## ScZr2NbFe8 (No. 115), (101)-oriented surface
r2SCAN+rVV10 results
γ_surf: 2.7 J/m²

## FeGeSi (No. 64), (110)-oriented surface, NSP calculation
DFT (r2SCAN) results
γ_surf: 1.5 J/m²

## Ca8CoBi3N3 (P4/mmm), (101) surface
r2SCAN+rVV10 results
γ_surf: 1.1 J/m²

## Fe5Si2B (No. 140), (100)-oriented surface
DFT (r2SCAN) results
γ_surf: 2.4 J/m²

## ZnGa4As4S (No. 160), (11-20)-oriented surface
DFT (r2SCAN) results
γ_surf: 0.7 J/m²

## Sc2RhIr11Sn2B2 (Cm), (001) surface
DFT (r2SCAN) results
γ_surf: 2.1 J/m²

## Be2As2O7 (No. 2), (010)-oriented surface
DFT (r2SCAN) results
γ_surf: 0.6 J/m²

## W3Se6S4 (C2), (11-2) surface
r2SCAN+rVV10 results
γ_surf: 0.7 J/m²